Calculated properties

We ran DFT-r2SCAN on scandium tungsten aluminum carbide (Sc4W2Al3C3) (C2/c, #15) and found that its mean net atomic charge of Sc from Bader analysis is 1.57 e, its mean net atomic charge of W from Bader analysis is 0.45 e, its mean net atomic charge of Al from Bader analysis is -0.50 e and its mean net atomic charge of C from Bader analysis is -1.88 e.
When C11H8Cl4N3ORe (P-1, #2) is calculated with r2SCAN+rVV10, the mean net atomic charge of Re from Bader analysis is 2.27 e, the mean net atomic charge of C from Bader analysis is 0.18 e, the mean net atomic charge of O from Bader analysis is -0.73 e, the mean net atomic charge of N from Bader analysis is -0.86 e, the mean net atomic charge of H from Bader analysis is 0.11 e and the mean net atomic charge of Cl from Bader analysis is -0.45 e.
When VSb3(PO4)6 (R3) is calculated with r2SCAN+U, the mean net atomic charge of V from Bader analysis is 2.11 e, the mean net atomic charge of Sb from Bader analysis is 3.31 e, the mean net atomic charge of P from Bader analysis is 3.91 e and the mean net atomic charge of O from Bader analysis is -1.48 e.
We ran DFT-r2SCAN on LaYIr2B2N2 (P4mm, #99) and found that its mean net atomic charge of La from Bader analysis is 1.80 e, its mean net atomic charge of Y from Bader analysis is 1.97 e, its mean net atomic charge of Ir from Bader analysis is -0.71 e, its mean net atomic charge of B from Bader analysis is 0.85 e and its mean net atomic charge of N from Bader analysis is -2.03 e.
When the Sr-Sc-Au compound SrSc4Au5 (P4/mmm, #123) is calculated with DFT-r2SCAN, the mean net atomic charge of Sr from Bader analysis is 1.31 e, the mean net atomic charge of Sc from Bader analysis is 1.66 e and the mean net atomic charge of Au from Bader analysis is -1.59 e.
We ran r2SCAN+rVV10 on cesium lead holmium chloride (CsPbHoCl6) (P312, #149) and found that its mean net atomic charge of Cs from Bader analysis is 0.90 e, its mean net atomic charge of Pb from Bader analysis is 1.35 e, its mean net atomic charge of Ho from Bader analysis is 2.13 e and its mean net atomic charge of Cl from Bader analysis is -0.73 e.
We ran DFT-r2SCAN on the Mg-Pd-In compound MgPd6In (I4mm, #107) and found that its mean net atomic charge of Mg from Bader analysis is 1.61 e, its mean net atomic charge of Pd from Bader analysis is -0.41 e and its mean net atomic charge of In from Bader analysis is 0.85 e.
When sodium actinium bismuth sulfide (Na3Ac2BiS6) (C2/m, #12) is calculated with r2SCAN+rVV10, the mean net atomic charge of Na from Bader analysis is 0.86 e, the mean net atomic charge of Bi from Bader analysis is 1.36 e, the mean net atomic charge of Ac from Bader analysis is 2.04 e and the mean net atomic charge of S from Bader analysis is -1.34 e.
When holmium magnesium germanide (Ho2MgGe2) (P4/mbm, #127) is calculated with DFT-r2SCAN, the mean net atomic charge of Ho from Bader analysis is 1.40 e, the mean net atomic charge of Mg from Bader analysis is 1.04 e and the mean net atomic charge of Ge from Bader analysis is -1.92 e.
When magnesium aluminum tantalum nitride (Mg2AlTaN4) (Pmn2_1, #31) is calculated with DFT-r2SCAN, the mean net atomic charge of Mg from Bader analysis is 1.70 e, the mean net atomic charge of Al from Bader analysis is 2.48 e, the mean net atomic charge of Ta from Bader analysis is 2.49 e and the mean net atomic charge of N from Bader analysis is -2.10 e.
We ran DFT-r2SCAN on the Ti-Mo-Pt compound Ti2MoPt (P4/mmm, #123) and found that its mean net atomic charge of Ti from Bader analysis is 1.34 e, its mean net atomic charge of Mo from Bader analysis is -0.71 e and its mean net atomic charge of Pt from Bader analysis is -1.97 e.
We ran r2SCAN+rVV10 on cesium tin chloride (Cs3Sn4Cl12) (Im-3m, #229) and found that its mean net atomic charge of Cs from Bader analysis is 0.89 e, its mean net atomic charge of Sn from Bader analysis is 1.44 e and its mean net atomic charge of Cl from Bader analysis is -0.70 e.
When the Pt-Cu compound Pt13Cu3 (Amm2, #38) is calculated with DFT-r2SCAN, the mean net atomic charge of Pt from Bader analysis is -0.11 e and the mean net atomic charge of Cu from Bader analysis is 0.46 e.
We ran DFT-r2SCAN on lanthanum gallium silicide (La3Ga3Si) (Imm2, #44) and found that its mean net atomic charge of La from Bader analysis is 1.29 e, its mean net atomic charge of Ga from Bader analysis is -0.94 e and its mean net atomic charge of Si from Bader analysis is -1.05 e.
When manganese tantalum sulfide (Mn3Ta2S8) (Pbam, #55) is calculated with DFT-r2SCAN, the mean net atomic charge of Mn from Bader analysis is 1.07 e, the mean net atomic charge of Ta from Bader analysis is 1.86 e and the mean net atomic charge of S from Bader analysis is -0.86 e.
When ZnNiMnTe3 (P21/m) is calculated with r2SCAN+rVV10, the mean net atomic charge of Zn from Bader analysis is 0.50 e, the mean net atomic charge of Ni from Bader analysis is -0.09 e, the mean net atomic charge of Mn from Bader analysis is 0.90 e and the mean net atomic charge of Te from Bader analysis is -0.44 e.
When the Ca-Pd-Sn compound CaPd5Sn3 (Cmcm, #63) is calculated with DFT-r2SCAN, the mean net atomic charge of Ca from Bader analysis is 1.45 e, the mean net atomic charge of Pd from Bader analysis is -0.53 e and the mean net atomic charge of Sn from Bader analysis is 0.40 e.
When nickel gallium telluride (Ni5Ga2Te4) (P-3m1, #164) is calculated with r2SCAN+rVV10, the mean net atomic charge of Ni from Bader analysis is -0.14 e, the mean net atomic charge of Ga from Bader analysis is 0.44 e and the mean net atomic charge of Te from Bader analysis is -0.05 e.
When Ca2Mg3In (R-3m) is calculated with DFT-r2SCAN, the mean net atomic charge of Ca from Bader analysis is 1.27 e and the mean net atomic charge of In from Bader analysis is -2.64 e.
When silver scandium titanium sulfide (Ag3Sc3TiS8) (R-3m, #166) is calculated with DFT-r2SCAN, the mean net atomic charge of Ag from Bader analysis is 0.55 e, the mean net atomic charge of Sc from Bader analysis is 1.87 e, the mean net atomic charge of Ti from Bader analysis is 1.92 e and the mean net atomic charge of S from Bader analysis is -1.15 e.
When Rb2TcBr2Cl4 (I4/mmm) is calculated with r2SCAN+rVV10, the mean net atomic charge of Rb from Bader analysis is 0.87 e, the mean net atomic charge of Tc from Bader analysis is 1.62 e, the mean net atomic charge of Br from Bader analysis is -0.51 e and the mean net atomic charge of Cl from Bader analysis is -0.59 e.
When SrHfSiO5 (C2/c, #15) is calculated with DFT-r2SCAN, the mean net atomic charge of Sr from Bader analysis is 1.66 e, the mean net atomic charge of Hf from Bader analysis is 2.75 e, the mean net atomic charge of Si from Bader analysis is 3.31 e and the mean net atomic charge of O from Bader analysis is -1.54 e.
When Y3ScCSb2 (Immm, #71) is calculated with DFT-r2SCAN, the mean net atomic charge of Y from Bader analysis is 1.62 e, the mean net atomic charge of Sc from Bader analysis is 1.50 e, the mean net atomic charge of C from Bader analysis is -2.29 e and the mean net atomic charge of Sb from Bader analysis is -2.04 e.
We ran DFT-r2SCAN on the Ni-Ir-Ga compound Ni14IrGa (Amm2, #38) and found that its mean net atomic charge of Ni from Bader analysis is 0.01 e, its mean net atomic charge of Ir from Bader analysis is -0.71 e and its mean net atomic charge of Ga from Bader analysis is 0.55 e.
We ran r2SCAN+U on V2O2F3 (P-1, #2) and found that its mean net atomic charge of V from Bader analysis is 2.19 e, its mean net atomic charge of O from Bader analysis is -1.12 e and its mean net atomic charge of F from Bader analysis is -0.72 e.
We ran r2SCAN+rVV10 on potassium barium niobium arsenide (K5BaNbAs4) (Cc, #9) and found that its mean net atomic charge of K from Bader analysis is 0.75 e, its mean net atomic charge of Ba from Bader analysis is 1.31 e, its mean net atomic charge of Nb from Bader analysis is 1.31 e and its mean net atomic charge of As from Bader analysis is -1.59 e.
When the Au-In-Bi compound AuIn6Bi2 (P2/m, #10) is calculated with r2SCAN+rVV10, the mean net atomic charge of Au from Bader analysis is -1.02 e, the mean net atomic charge of In from Bader analysis is 0.28 e and the mean net atomic charge of Bi from Bader analysis is -0.33 e.
When Cs2MoIO4F5 (Cmc2_1, #36) is calculated with DFT-r2SCAN, the mean net atomic charge of Cs from Bader analysis is 0.94 e, the mean net atomic charge of Mo from Bader analysis is 2.90 e, the mean net atomic charge of I from Bader analysis is 2.88 e, the mean net atomic charge of O from Bader analysis is -1.01 e and the mean net atomic charge of F from Bader analysis is -0.73 e.
We ran DFT-r2SCAN on Nb2PdPt6 (C2/m) and found that its mean net atomic charge of Nb from Bader analysis is 1.64 e, its mean net atomic charge of Pd from Bader analysis is -0.23 e and its mean net atomic charge of Pt from Bader analysis is -0.51 e.
We ran DFT-r2SCAN on Ti6MnGe2 (P-62m) and found that its mean net atomic charge of Ti from Bader analysis is 1.03 e, its mean net atomic charge of Mn from Bader analysis is -2.32 e and its mean net atomic charge of Ge from Bader analysis is -1.93 e.
When holmium cobalt silicide (Ho2Co3Si5) (C2/c, #15) is calculated with DFT-r2SCAN, the mean net atomic charge of Ho from Bader analysis is 1.58 e, the mean net atomic charge of Co from Bader analysis is -0.78 e and the mean net atomic charge of Si from Bader analysis is -0.17 e.
When thallium bismuth magnesium bromide (TlBiMgBr6) (P-31c, #163) is calculated with r2SCAN+rVV10, the mean net atomic charge of Tl from Bader analysis is 0.73 e, the mean net atomic charge of Bi from Bader analysis is 1.54 e, the mean net atomic charge of Mg from Bader analysis is 1.72 e and the mean net atomic charge of Br from Bader analysis is -0.66 e.